Within DFT (r2SCAN), AgSi2BO6 (C2/c, monoclinic) is found to have an isochoric specific heat at 298 K of 0.557 J/(g K).
Within DFT (r2SCAN), sodium aluminate (NaAlO2) (P41212, tetragonal) is found to have an isochoric specific heat at 298 K of 0.875 J/(g K).
SiOF2 (P21) was studied in r²SCAN+rVV10, where its isochoric specific heat at 298 K equals 0.817 J/(g K).
Zn2NBr (Pna21) was studied in DFT (r2SCAN), where its isochoric specific heat at 298 K equals 0.374 J/(g K).
magnesium hydrogen sulfate (Mg(HSO4)2) (P21/c, monoclinic) was studied in DFT (r2SCAN), where its isochoric specific heat at 298 K equals 0.848 J/(g K).
Within DFT (r2SCAN), Ta2Co2AlSb (I-42d) is found to have an isochoric specific heat at 298 K of 0.216 J/(g K).
Within r²SCAN+rVV10, demicheleite-(I) (bismuth sulfoiodide) (Pnma, orthorhombic) is found to have an isochoric specific heat at 298 K of 0.195 J/(g K).
pentalithium gallate (Li5GaO4) (Pbca, orthorhombic) was studied in DFT (r2SCAN), where its isochoric specific heat at 298 K equals 1.06 J/(g K).
NaVO2F2 (P21) was studied in DFT (r2SCAN), where its isochoric specific heat at 298 K equals 0.816 J/(g K).
CaPtO3 (Pnma) was studied in DFT (r2SCAN), where its isochoric specific heat at 298 K equals 0.341 J/(g K).
Within DFT (r2SCAN), olivine-type TmNaGeO4 is found to have an isochoric specific heat at 298 K of 0.410 J/(g K).
reidite (zirconium silicate) was studied in DFT (r2SCAN), where its isochoric specific heat at 298 K equals 0.534 J/(g K).
Within DFT (r2SCAN), K2CdC2O6 (R-3m, rhombohedral) is found to have an isochoric specific heat at 298 K of 0.606 J/(g K).
Al4Sc2Ba6O15 (P2/c, monoclinic) was studied in DFT (r2SCAN), where its isochoric specific heat at 298 K equals 0.418 J/(g K).
nickel metasilicate (NiSiO3) (C2/c, monoclinic) was studied in r²SCAN+U, where its isochoric specific heat at 298 K equals 0.616 J/(g K).
LaSrON (Pmma, orthorhombic) was studied in DFT (r2SCAN), where its isochoric specific heat at 298 K equals 0.344 J/(g K).